A-type lanthana, F substitutional on O adjacent to a Ge substitutional on La, charge -1, spin 1/2, on the O site with 4 La at a mean 2.39 Å, about C1 symmetry, nucleus: O with 1 Ge at 1.93 Å and 3 La at 2.37 to 2.56 Å, 1.93 Å from the atom with the most spin; DD-PBE0 on HSE06 geometries (remark: this charge is never the stable one); isotropic hyperfine parameter a for ¹⁷O: -7.80 MHz; ¹⁷O anisotropic hfi parameter (A∥ − a)/2: -10.3 MHz; e²qQ/h for ¹⁷O: -2.65 MHz; net spin within the atom's Voronoi cell: 0.074 electrons
gaseous AlH2Et, name: ethyldihydridoaluminium; binary-encounter-Bethe (BEB) theory on G0W0 levels//ωB97X-D3(BJ) (remark: this method missed its lab check); maximum total EI cross section: 10.3 Å²